Computed values

ZrO2 (Pca21), holes by PBEsol on HSE06 bands + SOC → conductivity mass at 300 K (a) 1.1 m_e, conductivity mass at 300 K (b) 6.8 m_e, conductivity mass at 300 K (c) 2.4 m_e
α-AlF3, hole-type charge carriers by PBEsol on HSE06 bands + SOC (remark: At their thermal speed the carriers would travel less than 0.5 nm between collisions, so transport in bands, which the calculation assumes, doesn't hold) → conductivity mass at 300 K (a) 7.0 m_e, conductivity mass at 300 K (c) 4.0 m_e